Simulation summary

formula	symmetry	functional	result
Fr5H3I2	C2/m, monoclinic	r²SCAN+rVV10	mean Bader basin volume (Fr) 47.4 Å³; mean Bader basin volume (H) 21.5 Å³; mean Bader basin volume (I) 60.9 Å³
Pt2Te4Cl	R-3m, rhombohedral	r²SCAN+rVV10	mean Bader basin volume (Pt) 21.1 Å³; mean Bader basin volume (Te) 26.1 Å³; mean Bader basin volume (Cl) 27.5 Å³
GaNaO2	R-3m, rhombohedral	r2SCAN meta-GGA	mean Bader basin volume (Na) 7.5 Å³; mean Bader basin volume (Ga) 7.2 Å³; mean Bader basin volume (O) 13.1 Å³
CsI7Br12	P-1, triclinic	r²SCAN+rVV10	mean Bader basin volume (Cs) 41.2 Å³; mean Bader basin volume (I) 39.2 Å³; mean Bader basin volume (Br) 38.0 Å³